Calculated properties

tetragonal KNaAu2(110) surface [P4/mmm], 8.0 Å thick film | DFT-LDA | work function: 3.6 eV